Within r2SCAN, nitrogen at an interstitial site (N_i) in zinc blende gallium arsenide in F-43m, #216 (charge 0, C2v symmetry) is found to have a d(N–As) at the defect (64-atom host supercell, 1 k-point) of 1.791 Å and a total spin magnetic moment of 1 μB.